DFT results

Crystal & Space group & Functional & Density of states N(E) averaged over approximately E$_F$ ± 0.4 eV [states/eV per atom] \\
\hline
Ge7 Ru3 & Im$\bar{3}$m & BEEF-vdW & 0.452 \\
NbPdGe & P-62m & DFT-r2SCAN & 0.691 \\